SiCl4 adsorbed on the α-quartz SiO2(0001) surface bearing 9.7 F atoms per nm², adsorbed without dissociation, 0.70/nm² by r²SCAN+rVV10 (remark: not checked against measurements) → adsorption energy (negative if bound) -0.30 eV